DFT results

[transition-state theory on r2SCAN+rVV10] clean Ru(0001) surface, bis(acetylacetonato)dicarbonylruthenium adsorbed on a full inhibitor layer of acetic acid (bound by AcOH → C2H3O2* + ½ H2; 7.6 per nm²), surface cell area 1.57 nm², p = 10 Pa (remark: not checked against measurements; with estimated vibrations): log10 of the equilibrium fractional coverage by the intact molecule, ignoring reactions (250 °C) = -10.5
[transition-state theory on rev-vdW-DF2//r2SCAN+rVV10] pristine amorphous Al2O3, HfCl4 adsorbed on a full inhibitor layer of aniline (bound by aniline → C6H6N* + H*; 2.7 per nm²), simulation cell cross-section 1.11 nm² (remark: not checked against measurements; one patch of a glass that a learned potential made; with estimated vibrations): Arrhenius activation energy of molecular desorption (250 °C) = 0.98 eV, log10 of the rate constant of molecular desorption in s⁻¹ (150 °C) = 7.0, log10 of the rate constant of molecular desorption in s⁻¹ (250 °C) = 9.2, log10 of the rate constant of molecular desorption in s⁻¹ (350 °C) = 10.7